{"formula": "4H-silicon carbide", "case": "point defect Pd_Si, polytype 4H, Si h-site, defect charge -1, spin 2S = 3, no carrier-phonon scattering, N_def = 1×10²⁰ cm⁻³", "xc": "PBEsol (partly with r2SCAN force constants) + T-matrix and Boltzmann transport", "remark": "the same calculation in r2SCAN missed its lab check on dopants that give free carriers; the defect's scattering is probably a little low; leaves out scattering by the defect's spin or reorientation; from a small supercell, whose images affect the defect strongly", "mean defect-induced phonon scattering rate at 2 THz [ns⁻¹]": 1.5, "mean defect-induced phonon scattering rate at 3 THz [ns⁻¹]": 32, "mean defect-induced phonon scattering rate at 4 THz [ns⁻¹]": 600, "mean defect-induced phonon scattering rate at 6 THz [ns⁻¹]": 54, "mean defect-induced phonon scattering rate at 8 THz [ns⁻¹]": 90, "mean defect-induced phonon scattering rate at 12 THz [ns⁻¹]": 100}
{"formula": "β-gallium(III) oxide", "sg": "C2/m, monoclinic", "case": "point defect As_O, O site (CN = 3, 2 tetrahedral Ga neighbors), Q = -1, As off-site after relaxation, w/o free-carrier scattering, defect conc. 1E20/cm3", "xc": "PBEsol (partly with r2SCAN force constants) + T-matrix and Boltzmann transport", "remark": "the same calculation in r2SCAN missed its lab check on dopants that give free carriers; the defect's scattering is probably a little low; the longest shear waves are probably too slow", "mean defect-induced phonon scattering rate at 1 THz [ns⁻¹]": 1.4}